Computed values

Mo2PtSe3Te3 (space group R3) | r2SCAN+rVV10 | crystal density 7.787 g cm⁻³ | average nearest-neighbor distance ⟨dNN⟩ 2.583 Å | lattice parameter a 6.341 Å | cell parameter along the c axis 18.50 Å | mean distance d_avg of the 6 nearest atoms from the Mo site 2.659 Å
BaSrTiS4 (barium strontium titanium sulfide) (space group I4mm) | HSE06 | crystal density 3.909 g cm⁻³ | average nearest-neighbor distance ⟨dNN⟩ 2.579 Å | lattice parameter a 4.713 Å | cell parameter along the c axis 15.34 Å | mean distance d_avg of the 6 nearest atoms from the Ti site 2.393 Å
Be-Sn-Pb-Bi compound Be2SnPbBi4 (space group I-4) | r2SCAN | crystal density 7.773 g cm⁻³ | average nearest-neighbor distance ⟨dNN⟩ 2.643 Å | lattice parameter a 6.289 Å | cell parameter along the c axis 12.75 Å | mean distance d_avg of the 2 nearest atoms from the Bi site 2.539 Å
Co6NiSn2Si2 (cobalt nickel tin silicide) (space group P3m1) | r2SCAN | crystal density 8.372 g cm⁻³ | average nearest-neighbor distance ⟨dNN⟩ 2.381 Å | lattice parameter a 3.965 Å | cell parameter along the c axis 10.28 Å | average first-shell bond length around the Sn site 2.664 Å
Al3NiPdPtZr3 (space group P-62m) | r2SCAN | crystal density 7.718 g cm⁻³ | average nearest-neighbor distance ⟨dNN⟩ 2.637 Å | lattice parameter a 7.076 Å | cell parameter along the c axis 7.093 Å
Cd2PtSSe2 (space group P-3m1) | r2SCAN | crystal density 8.202 g cm⁻³ | average nearest-neighbor distance ⟨dNN⟩ 2.655 Å | lattice parameter a 3.835 Å | cell parameter along the c axis 9.697 Å | mean distance d_avg of the 6 nearest atoms from the Pt site 2.599 Å
NbRuN (niobium ruthenium nitride) (space group P4/nmm) | r2SCAN | crystal density 9.611 g cm⁻³ | average nearest-neighbor distance ⟨dNN⟩ 2.103 Å | lattice parameter a 3.020 Å | cell parameter along the c axis 7.879 Å | average first-shell bond length around the Ru site 2.075 Å
Na2Nb2OSe3 (space group P3m1) | PBEsol | crystal density 5.751 g cm⁻³ | average nearest-neighbor distance ⟨dNN⟩ 2.533 Å | lattice parameter a 3.342 Å | cell parameter along the c axis 14.47 Å | mean distance d_avg of the 6 nearest atoms from the O site 2.419 Å
ordered CdS0.2Se0.2Te0.6 (space group R3m), R3m chemical order, 21% hetero-pairs | r2SCAN | crystal density 5.498 g cm⁻³ | average nearest-neighbor distance ⟨dNN⟩ 2.702 Å | lattice parameter a 4.486 Å | cell parameter along the c axis 109.8 Å
YGaS3 (space group Pnma) | r2SCAN | crystal density 4.263 g cm⁻³ | average nearest-neighbor distance ⟨dNN⟩ 2.473 Å | lattice parameter a 6.935 Å | b lattice parameter 9.105 Å | cell parameter along the c axis 6.287 Å | average first-shell bond length around the S site 2.536 Å
Cr6GaGe (chromium gallium germanide) (space group Pm-3), -1.2% (001) biaxial strain | r2SCAN | crystal density 8.188 g cm⁻³ | average nearest-neighbor distance ⟨dNN⟩ 2.312 Å | distance from germanium to the closest atom in its first coordination shell 2.511 Å | maximum first-shell Ge–neighbour separation r_max 2.543 Å | strain perpendicular to the (001) plane 0.773 %
N2OSSb2Th4 (space group C222) | r2SCAN | crystal density 9.036 g cm⁻³ | average nearest-neighbor distance ⟨dNN⟩ 2.615 Å | lattice parameter a 5.903 Å | b lattice parameter 13.16 Å | cell parameter along the c axis 5.904 Å | mean distance d_avg of the 20 nearest atoms from the Sb site 3.817 Å